Within DFT-PBEsol, Ba₂SnAl (space group R3m, rhombohedral) is found to have a volume per atom of 41.4 Å³/atom.
ScNi4Zn (space group F-43m) (+1.5% biaxial strain in the (001) plane, other dimensions held) was studied in DFT-HSE06, where its density of states within about 0.2 eV of the Fermi energy equals 0.407 states/eV per atom, its E_strain equals 5.924 meV per atom and its average in-plane stress (tensile positive) equals 4.841 GPa.
Within DFT-r2SCAN, Nb₂V₂C₃ (space group C2/m, monoclinic) is found to have a density of states within about 0.2 eV of the Fermi energy of 0.500 states/eV per atom.
BaLa₂Hg₄ (space group Immm, orthorhombic) (in the BaSr₂Hg₄ lattice) was studied in DFT-HSE06, where its density of states within about 0.2 eV of the Fermi energy equals 0.950 states/eV per atom.